Calculated properties

Calculations on Fm-3m Rb2O(100) on Pm-3m Ca3BiN(110), fit 3 with r2SCAN+rVV10 yield a work of separation of 1.07 J/m², a shortest distance across of 2.16 Å and an interface dipole of -1.68 eV.
With r2SCAN+rVV10, we obtain for R-3m CdCl2(0001) on P-3m1 Pd3P2S8(0001) a work of separation of 0.0876 J/m², a shortest distance across of 3.62 Å and an interface dipole of 0.0504 eV.
With r2SCAN+rVV10 with HSE06 band edges, we obtain for cubic ScN(100) grown on cubic SiC₂N₄(110) a valence offset (film less substrate) of 1.88 eV and a conduction offset (film less substrate) of -2.76 eV.
With r2SCAN+rVV10 with HSE06 band edges, we obtain for trigonal SnS₂(0001) grown on orthorhombic MoO₃(100) a valence offset (film less substrate) of 2.13 eV and a conduction offset (film less substrate) of 1.21 eV.
Calculations on C₂Hf₃Si (P6₃/mmc, no. 194) (compare: mixture) with RPBE yield a band gap in RPBE of 0.00 eV.
With r2SCAN+rVV10, we obtain for a film of cubic VN(100) on hexagonal SrAg₅(10-10) a work of separation of 1.31 J/m², a shortest distance across of 2.30 Å and a contact potential of 0.504 eV.
With r2SCAN+rVV10 with HSE06 band edges, we obtain for a hexagonal Ti₃Se₄(10-10)/4H SiC(11-20) stack (remark: this method failed a lab check: a barrier's change between two metals on one substrate) an electron barrier of 1.76 eV and a hole barrier of 1.38 eV.
Calculations on a film of cubic GaAs(110) on tetragonal SnO(001) with r2SCAN+rVV10 yield a work of separation of 0.439 J/m², a shortest distance across of 2.77 Å and an interface dipole of 0.703 eV.
Calculations on the (112) facet of AlLaO₆ScY (Pc, no. 7) with DFT-r2SCAN yield a surface energy of 1.38 J/m2.
Calculations on the Zn₀.₄₃₇₅Cd₀.₅₆₂₅Se–Cd₀.₆₈₇₅Mg₀.₃₁₂₅S₀.₈₇₅Se₀.₁₂₅ heterointerface, strained to InP (001) with HSE06+SOC yield an electron barrier from the first layer into the second of 0.190 eV, a hole barrier from the first layer into the second of 0.641 eV, a computed first layer's gap of 1.68 eV and a computed second layer's gap of 2.52 eV.
Calculations on a film of cubic NbC(100) on trigonal PtSe₂(0001) with r2SCAN+rVV10 yield a work of separation of 0.959 J/m², a shortest distance across of 2.79 Å and a contact potential of -1.23 eV.
With r2SCAN+rVV10 with HSE06 band edges, we obtain for P-3m1 MgO2H2(0001) on F-43m SiC(110), fit 3 a valence offset (film less substrate) of -1.39 eV and a conduction offset (film less substrate) of 2.93 eV.